Calculated properties

formula; symmetry; system; method; remark; result
Fe6Ge2Si; P-62m; -; r2SCAN meta-GGA; -; bulk modulus 175 GPa
yttrium vanadium sulfide YV6S8; R-3; -; DFT (PBEsol); the magnetic order is undecided; "largest atomic magnetic moment 0.12 μ_B; μ_0M 0.05 T; magnitude of the spin polarization at the Fermi level 4 %; energetic preference for ferromagnetism over the lowest-lying alternative ordering 0.0 meV per magnetic atom"
Ni2SiTe4; R-3m; -; r²SCAN+rVV10; -; volume 22 Å^3/atom
Mg3GeO5; R-3m; -; r2SCAN meta-GGA; -; volume 10 Å^3/atom
Bi2Ge2S5; Pnma; -; r²SCAN+rVV10; -; volume 23 Å^3/atom
La-Pt-Au compound LaPtAu; P-62m; pair: Au Pt; a learned potential; -; "lowest energy to swap two atoms with a machine-learned force field (MLFF-optimized cells, not reoptimized by DFT) 0.14 eV; MLIP energy of the most stable alternative ordering relative to the crystal (smallest cells, or any cell if clearly below the crystal, relaxed with the MLIP but not DFT) 14 meV/atom"
Gd2Si2O7 (10-1) surface; P21/c; -; r2SCAN meta-GGA; -; ionization potential 7.2 eV
yttrium copper oxide YCu2O4; C2/c; -; r2SCAN meta-GGA; -; "maximum altermagnetic splitting ΔE_max 0.14 eV; average altermagnetic (AM) splitting of opposite-spin bands 0.037 eV; stabilization energy of the best altermagnetic state over the best non-altermagnetic state 2.3 meV per magnetic atom"
CaMnO(SeO3); P1; -; r²SCAN+U; -; "largest atomic magnetic moment 4.19 μ_B; μ_0M 0.07 T; energetic preference for ferromagnetism over the lowest-lying alternative ordering -69 meV per magnetic atom"
barium cobalt oxide Ba2Co2O5; Pnma; -; a study of an altermagnet's splitting in HSE06 (with r²SCAN+U's k-mesh correction); from a coarse k-mesh; average altermagnetic spin splitting (HSE06) 0.020 eV
rubidium lutetium niobium oxide Rb3LuNb2O8; P-3m1; -; r2SCAN meta-GGA; -; calculated band gap 4.9 eV
SrCoMnN2; Pmmn; -; r2SCAN meta-GGA; the magnetic order is undecided; "largest atomic magnetic moment 2.65 μ_B; μ_0M 0.40 T; magnitude of the spin polarization at the Fermi level 35 %; energetic preference for ferromagnetism over the lowest-lying alternative ordering -16 meV per magnetic atom"